crystal & symmetry & case & method & result \\
\hline
Cs$_{2}$CaH$_{2}$Cl$_{2}$ & P4/mmm & - & r2SCAN+D3(BJ) & cell volume per atom 31.0 A^3/atom \\
SnGeSb4Te8 & C2/m & -0.8% biaxial strain in the (100) plane & DFT-PBE & maximum first-shell bond length around tellurium 3.357 Å; lattice strain perpendicular to the (100) planes 0.831 % \\